DFT results

| compound | space group | functional | bulk elastic modulus [GPa] |
|---|---|---|---|
| Tb8CoGa3 | P63mc | r2SCAN meta-GGA | 57 |